Simulation summary

Task: estimate the r2SCAN+rVV10 result for baddeleyite-type TiO2 with 3 Hf for Ti in 8 formula units (one special quasirandom structure, stress-free) (remark: not checked against measurements; these methods wrongly put other TiO2 phases below rutile; the baddeleyite-type cell's phonons weren't tested).
Answer: E_rel (rutile reference) -13.2 meV per formula unit

Task: estimate the r2SCAN+rVV10 result for brookite TiO2 with 2 Al for Ti and 2 F for O in 8 formula units (lowest arrangement found, stress-free) (remark: this method missed its lab check; these methods wrongly put other TiO2 phases below rutile; the brookite cell's phonons weren't tested).
Answer: E_rel (rutile reference) 4.0 meV per formula unit